DFT results

1. Mg₂PCl (R3m), S_Cl, 1 in 7: GGA-PBE ΔE_sub 0.1 eV
2. SrAu₅ (P6/mmm): PBE+D3(BJ) density of states within about 0.4 eV of the Fermi energy 0.350 states/eV per atom